monoclinic ZrTiS₆(001) slab (space group Pm, monoclinic) by r2SCAN+rVV10 -> surface energy 0.18 J/m2
Ca2Lu2TaN5 (space group C2), (010) surface by r2SCAN (remark: may be polar) -> surface energy 1.24 J/m2
rhombohedral Sc₃B₄O(0001) slab (space group R-3m, rhombohedral) by r2SCAN -> surface energy 2.03 J/m2
SrFe4O7 (space group P-31c), (0001) surface by r2SCAN -> surface energy 1.09 J/m2